Task: estimate the r²SCAN result for F solute at the Σ5(210)[001] STGB in bcc Mo (most favorable segregation site, 1 solute per 0.89 nm²).
Answer: shortest F-Mo distance from the solute 2.24 Å, Bader charge of the F solute -0.82 e and Voronoi volume of the F solute 14.6 Å³